Calculated properties

| Compound | Case | Functional | Remark | Isotropic ⁶⁹Ga hyperfine coupling [MHz] | Principal ⁶⁹Ga hyperfine value (smallest in size) [MHz] | Principal ⁶⁹Ga hyperfine value (middle in size) [MHz] | Principal ⁶⁹Ga hyperfine value (largest in size) [MHz] |
|---|---|---|---|---|---|---|---|
| amorphous indium gallium zinc oxide with an atomic ratio of In:Ga:Zn = 1:3:2 | Ga atom (neighbours O at 1.78, 1.80 and 1.86 Å; nearest metal Ga at 2.97 Å; 1.76 Å from the defect) at an O vacancy (charge +1; the missing O was bonded to 1 In and 3 Ga; nearest metals Ga at 1.6 Å, Ga at 1.8 Å, Ga at 2.3 Å, In at 2.4 Å and Ga at 3.2 Å) | LAK on r²SCAN geometries | not checked against measurements; a learned potential made the glass; the isotropic part lacks core polarization; this form is never the stable one in HSE06 | 565 | 511 | 512 | 671 |